Simulation summary

cubic SrTiO3 (Pm-3m) with Sb at 6.25% of the Ti positions and a dopant density of 1.0 × 10²¹ /cm³, periodic dopants in charge state q = 0, undoped lattice parameters from r2SCAN, w/o SOC
functional: LAK on r2SCAN geometries
remark: not checked against measurements
calculated undoped band-gap energy Eg0: 2.494 eV

amorphous In-Ga-Zn oxide (In:Ga:Zn = 2:3:1), Ga atom (bonded to 4 O; 2.32 Å from the defect) at interstitial H (charge -1; as a hydroxyl; nearest metals Ga at 2.3 Å, Zn at 2.5 Å, Zn at 2.8 Å, Ga at 2.9 Å and In at 2.9 Å)
functional: r2SCAN meta-GGA
remark: such values missed their lab check; a learned potential made the glass; it may ionize in a larger cell; metals trap two of the electrons, and in HSE06 such forms are almost never as stable as charge +1
⁷¹Ga C_Q: 11.9 MHz
η (EFG): 0.50

regular Si-O bond near the interface of SiO2-covered polar GaN faces, 1.3 Å into the amorphous SiO2 from interface 1, the Ga face, (0001), of GaN against SiO2, total charge 0, reaction: Si-O + NH3 → Si-NH2 + H-O
functional: HSE06 + transition-state theory with a kT/h prefactor
remark: one path at one site in one model; the molecule starts bonded to another atom; not checked against measurements
log10 of the zero-point-energy-corrected forward reaction frequency in Hz (s⁻¹) at 125 °C: -29.6
log10 of the zero-point-energy-corrected forward reaction frequency in Hz (s⁻¹) at 400 °C: -12.0

In-Zn-O in the amorphous phase (In:Zn at. ratio 5:1), In atom (bonded to 5 O; 3.28 Å from the defect) at interstitial H (charge -1; as H on metal; nearest metals In at 1.8 Å, In at 2.2 Å, In at 2.8 Å, In at 3.0 Å and In at 3.3 Å)
functional: r2SCAN meta-GGA
remark: such values missed their lab check, which had only other elements; a learned potential made the glass; the structure isn't a minimum in HSE06; usually not the lowest form at this charge
indium-115 quadrupolar coupling C_Q: 212 MHz
η (EFG): 0.35

monoclinic ZrO2 in P21/c, #14, Cl at the O position paired with Sc at the Zr position (ClO–ScZr), charge -1, spin 1/2, on the O site with 3 Zr at a mean 2.09 Å, about C1 symmetry, nucleus: Sc with 6 O at 2.03 to 2.61 Å and 1 Cl at 2.40 Å, part of the defect, 4.63 Å from the atom with the most spin
functional: DD-PBE0 on HSE06 geometries
remark: transition-metal guests' couplings missed their lab check
isotropic component of the ⁴⁵Sc hyperfine interaction: 0.66 MHz
axial ⁴⁵Sc HFC parameter b (A∥ = A_iso + 2b): 0.17 MHz

In-Zn-O in the amorphous phase (In:Zn at. ratio 1:5), H atom (neighbours Zn at 1.57 Å (which has 3 O), Zn at 1.74 Å (3 O); nearest O at 2.41 and 2.48 Å) at an O vacancy with one H 2.0 Å away (charge 0; as H on metal; the missing O was bonded to 4 Zn; the metals nearest to the vacant site are Zn at 1.9 Å, Zn at 1.9 Å, Zn at 2.3 Å, Zn at 2.4 Å and Zn at 3.4 Å)
functional: HSE06 on r2SCAN geometries
remark: a learned potential made the glass; it may ionize in a larger cell; this form is never the stable one in HSE06
Ns↑ − Ns↓ in the atom's PAW sphere: 0.011 electrons

bare Pt(111) slab, Cl atom (bonded to 3 Pt of the surface) of the adsorbed product of the step AlCl3 → AlCl2* + Cl*, surface coverage 0.94 nm⁻²
functional: r2SCAN ΔSCF on r2SCAN+rVV10 geometries
remark: not checked against measurements; the program warned about the relaxation's electronic state; the product may have lower forms
Cl 2p3/2 BE shift (after adding the work function of the surface without adsorbates, reference: Cl attached to Al in AlCl3 vapor): -2.20 eV
Cl 2p3/2 BE shift, initial-state part (adsorbate-free surface WF added, reference: Cl bonded to Al in gas-phase AlCl3): 1.73 eV
Cl 2p3/2 BE shift due to final-state effects, referenced to Cl bound to Al in AlCl3 vapor (WF of the adsorbate-free surface added to the BE): -3.93 eV

reaction of HCl with AlCl2(H2O)–OAl(OH)2(H2O) (model compound for Al2O3) that cleaves the Al–O linkage in aqueous solution, 1 M pre-complexed etchant, +3 explicit H2O, new metal-ligand bond forms first
functional: PBE0-D3(BJ)/SMD//B3LYP-D4
remark: this method missed its lab check; the change with temperature is unreliable; the metal has fewer neighbors than in many solids, so may react far more easily than its film; the metal may hold too few waters; ωB97M-V's barriers on metals are below measured ones; forms with a further bridge, which can be much lower, were left out
decadic logarithm of the Eyring–Polanyi rate per bond in s⁻¹ at 80 °C with the pre-formed etchant complex at 1 mol dm⁻³: 2.8